crystal; symmetry; case; expt.; theory; remark; result
CdGePAs; Cc, #9; point defect Si_P, sublattice concentration 1/8; -; r2SCAN+D3(BJ)-ATM; -; substitutional energy 1.5 eV
Pb₆S₂SeTe₃; C2/m, #12; -; -; DFT (PBEsol); doubtful; hole eff. mass (directional harmonic avg.) 0.106 m_e
Gd₂CuO₄; I4/mmm, #139; (100) surface plane, film thickness 3.9 Å; -; DFT (PBEsol); -; E_surf 1.2 J/m²
In₃GaAl₂P₆; C222, #21; -; -; rSCAN; doubtful: it includes the strain energy of another functional's geometry; enthalpy of formation -0.5 eV/atom
Mn₂FeB₂; P4/mbm, #127; (101) surface plane, film thickness 6.4 Å; -; hybrid DFT (HSE06); -; "density of electronic states g(E) within roughly 0.2 eV on either side of the Fermi level 0.297 states/eV per atom; DOS spin polarization near EF 6.47 %; maximum local spin moment 3.653 Bohr magnetons"
ScBiS₂; C2/c, #15; -; -; PET-OMat-S (machine-learned potential); -; "GH 18.54 GPa; Young's modulus E in the Hill approximation 50.42 GPa; Hill-averaged Poisson ratio 0.360; longitudinal sound velocity vl (polycrystalline) 4.006 km/s; transverse sound velocity vt of the polycrystalline aggregate 1.876 km/s; ΘD (elastic) 214.8 K"
rock-salt YN; Fm-3m; C substituting for N, 1 in 16; -; DFT (PBEsol); doubtful: the moment doesn't fit the electron count, so bands are partly filled on this k-mesh; "total magnetization of the cell 0.778 Bohr magnetons; maximum local spin moment 0.268 Bohr magnetons"
ZnCdHgS₃; Cc, #9; -; -; vdW-DF3-opt1; doubtful: it includes the strain energy of another functional's geometry; enthalpy of formation -0.6 eV/atom
InAl3P2As2; P3m1; S substituting for P (next to 1 Al and 3 In), 1 in 18; -; DFT (r2SCAN); doubtful; "total magnetization of the cell 0.487 Bohr magnetons; maximum local spin moment 0.008 Bohr magnetons"
Sc₂PdAg; Fm3̄m, #225; neutral point defect Sc_Pd, 32 atoms per supercell; -; optB88-vdW; -; density of electronic states g(E) within roughly 0.4 eV on either side of the Fermi level 0.959 states/eV per atom
K2SrThS4; P2/m; neutral K vacancy (site 1 of 2), 48-atom cell, from the pure elements; -; hybrid DFT (HSE06); doubtful: it includes the strain energy of another functional's geometry; defect formation enthalpy ΔHf 3.9 eV
IrGeSe; P2₁, #4; (100) surface plane, film thickness 11.2 Å; -; DFT (PBEsol); -; E_surf 1.0 J/m²
IrNiSn₄; P4/mmm, #123; -; -; hybrid DFT (HSE06); doubtful: it includes the strain energy of another functional's geometry; enthalpy of formation -0.3 eV/atom
Ca4Sn2N; I41/amd; -; -; hybrid DFT (HSE06); -; calculated band gap 0.0 eV
La₂PtAl; R3m, #160; (112̄0) surface plane, film thickness 11.3 Å; -; HSE12; -; calculated band gap 0.0 eV
Sc₂HfCu; P4/mmm, #123; (110) surface plane, film thickness 4.4 Å; -; hybrid DFT (HSE06); doubtful: it includes the strain energy of another functional's geometry; E_surf 1.2 J/m²
CsPbBiCl6; P312; (11-20) surface, 14.6 Å film; -; hybrid DFT (HSE06); -; calculated minimum direct energy gap 4.554 eV
β-Mn₂V₂O₇; -; -; -; DFT (PBEsol); -; magnetic moment 0.9 Bohr magnetons per atom
double perovskite Ba₂CoWO₆; -; point defect Cr_Co, sublattice concentration 1/4; -; DFT (PBEsol); -; "density of electronic states g(E) within roughly 0.4 eV on either side of the Fermi level 0.233 states/eV per atom; DOS spin polarization near EF -92.72 %; total magnetization of the cell 11 Bohr magnetons; maximum local spin moment 2.536 Bohr magnetons"
pseudobrookite-type Sc₂TiO₅; -; -; -; SevenNet-0 (machine-learned potential); -; B0 157 GPa
Ga4Al2P3Sb3; Cm; In substituting for Al (next to 2 P and 2 Sb), 1 in 6; -; DFT (LDA); doubtful: it includes the strain energy of another functional's geometry; substitutional energy 0.4 eV
V₂MoAu; P4/nmm, #129; (100) surface plane, film thickness 9.2 Å; -; BEEF-vdW; -; density of electronic states g(E) within roughly 0.2 eV on either side of the Fermi level 1.015 states/eV per atom
LiLaSn₂; Cmcm, #63; -; -; PBEsol+D3(BJ); -; density of electronic states g(E) within roughly 0.4 eV on either side of the Fermi level 0.307 states/eV per atom
Ra₂Sn; Fm3̄m, #225; (111) surface plane, film thickness 4.9 Å; -; hybrid DFT (HSE06); -; calculated minimum direct energy gap 0.849 eV
BaSr₂Bi₂; P3̄m1, #164; -; -; DFT (LDA); -; enthalpy of formation -1.0 eV/atom
KNa₂Sb; Fm3̄m, #225; (110) surface plane, film thickness 5.4 Å; KNa2Sb (cubic, Fm-3m): electron affinity = 1 eV (p-type photocathode); vdW-DF-cx; -; EA 1.4 eV
Cu₄PdO₈; F4̄3m, #216; -; -; PBEsol+DMFT; -; "largest persistent d-electron local moment in the paramagnet 0.794 Bohr magnetons; largest equal-time local magnetic moment of any d shell 1.690 Bohr magnetons; quasiparticle mass renormalisation 1.543"
SrLa2Ag2Al7; C2/m; -; -; vdW-DF2; -; density of electronic states g(E) within roughly 0.4 eV on either side of the Fermi level 0.443 states/eV per atom
PdTe₅; P2/m, #10; point defect Mn_Pd, sublattice concentration 1/4; -; DFT (r2SCAN); -; "unit cell dimension a 5.263 angstrom; cell parameter along the b axis 4.140 angstrom; lattice parameter c 8.284 angstrom; mean distance between the dopant and its 6 nearest neighbours 2.790 angstrom; ΔV_atom/V_atom 1.554 %"
Ti₂In₃; P4/m, #83; (110) surface plane, film thickness 9.5 Å; -; r2SCAN+SOC; -; work function Φ 4.2 eV
Mg₂AuAg; P4/mmm, #123; neutral point defect V_Mg, supercell size: 32 atoms, reference: pure elements; -; SevenNet-0 (machine-learned potential); doubtful: it relaxed to a cell whose proportions differ from the given one's by over 8%; defect formation enthalpy ΔHf 1.2 eV
Hf₅PtZn₄; P4/mmm, #123; point defect In_Zn (next to 8 Hf, 1 Pt and 5 Zn), sublattice concentration 1/16; -; DFT (r2SCAN); -; substitutional energy 0.5 eV